[r2SCAN with HSE06 band edges] Zn4V2O9 in P21, interstitial H: zero-phonon line for hole capture in charge state 0 = 3.01 eV, lattice reorganization energy λ (h⁺ capture, initial q = 0) = 0.70 eV, mean phonon energy E_ph for capture of a hole by the 0 charge state = 85 meV, lower bound on the electron–phonon coupling strength (Huang–Rhys S) for hole capture at defect charge 0 = 8.2, classical barrier ΔE_b for non-radiative hole capture in the 0 charge state = 1.91 eV, luminescence peak if a centre of charge 0 captures a hole radiatively = 2.31 eV